Computed values

compound  symmetry  functional  remark  result
tetragonal ordered In0.5Ga0.25Al0.25N  I-4  GGA-PBEsol  -  volume 13.0 Å³ per atom
PbZrSr$_{2}$O$_{6}$  Fm$\bar{3}$m, no. 225  GGA-PBEsol  without LO-TO splitting  highest zone-center phonon frequency 797 cm⁻¹